| Crystal | Symmetry | System | Functional | Remark | Result |
|---|---|---|---|---|---|
| TaW2Mo3 | Pm | +0.75% uniaxial strain along [100] | EAM (force field) | - | strain energy 0.880 meV/atom; axial stress under uniaxial loading (tensile positive) 2.330 GPa |
| magnesium cobaltite | Pmmn | - | r²SCAN | doubtful | mh* (harmonic average over directions) 3.487 mₑ |
| NbW3S8 | Pmm2 | +1.5% shear deformation between [100] and [001] | PBE+D3(BJ) | - | density of states within about 0.4 eV of the Fermi energy 0.229 states/eV per atom; strain energy 1.096 meV/atom; stress in shear 1.347 GPa |
| HfTiBN | R3m | biaxially strained by +1% in the (0001) plane | PBE | - | unit-cell edge length a 3.222 Å; cell parameter along the c axis 15.81 Å; ρ_calc 8.801 g/cm3; ⟨dNN⟩ 2.252 Å; shortest Ti–neighbor distance in the first coordination shell 2.242 Å; distance from Ti to its farthest first-shell neighbor 2.254 Å |